DFT results

rev-vdW-DF2 on r²SCAN+rVV10 geometries gives an isolated Se atom on unsupported monolayer WS2 (1H phase) with one upper-surface S vacancy (remark: barely checked against measurements) a change in adsorption energy from the pristine sheet to the deepest site, negative if more strongly bound of -3.87 eV.
HSE06-D3(BJ) on r²SCAN+rVV10 geometries gives an isolated H atom on unsupported monolayer WS2 (1H phase) with one upper-surface S vacancy (remark: barely checked against measurements) a change in adsorption energy from the pristine sheet to the deepest site, negative if more strongly bound of -2.16 eV.